Calculated properties

Formula, System, Theory, Remark, Result
SiHI2 adsorbed on Si-terminated CoSi2(111), -, rev-vdW-DF2, "some starts fell apart, so it may be short-lived", "shortest interfacial Si–Co bond, adsorbate Si to surface Co 2.29 Å; d_min(Si_ads-Si_surf) 2.82 Å; iodine–silicon bond length in the adsorbate 2.54 Å; silicon–hydrogen bond length in the adsorbate 1.50 Å"
SiH4 on an otherwise clean Co(0001) surface, "coverage 1.19 per nm², reacted: split into SiH3 (on Co) and H (on Co), 1 Si-H bond opened", RPBE, -, closest bonding distance of adsorbate Si to surface Co 2.26 Å